We ran RPBE+D4 on self-diffusion in bulk Ir (remark: the same calculation in r2SCAN missed its lab check) and found that its migration barrier of the Ir vacancy is 2.86 eV and its migration barrier of the Ir self-interstitial is 0.13 eV.